Computed values

Q: What does binary-encounter-Bethe (BEB) theory on G0W0 levels//ωB97X-D3(BJ) give for gaseous TiCpH (name: (cyclopentadienyl)hydridotitanium) (remark: not checked against measurements)?
A: The σ_max (total electron-impact ionization) is 16.6 Å² and the electron energy at the peak of the ionisation cross section is 71 eV.

Task: estimate the binary-encounter-Bethe (BEB) theory on Hartree-Fock orbitals with an ωB97M-V threshold result for gaseous CaI2 (name: calcium diiodide) (remark: this method missed its lab check).
Answer: σ_max (total electron-impact ionization) 15.1 Å²

Q: What does binary-encounter-Bethe (BEB) theory on G0W0 levels//ωB97X-D3(BJ) give for gaseous AlMe2(iPr-amd) (name: (N,N'-diisopropylacetamidinato)dimethylaluminium) (remark: this method missed its lab check)?
A: The σ_max (total electron-impact ionization) is 36.9 Å².

Task: estimate the binary-encounter-Bethe (BEB) theory on Hartree-Fock orbitals with an ωB97M-V threshold result for gaseous C2F3I (name: trifluoroiodoethylene) (remark: this method missed its lab check).
Answer: σ_max (total electron-impact ionization) 10.1 Å²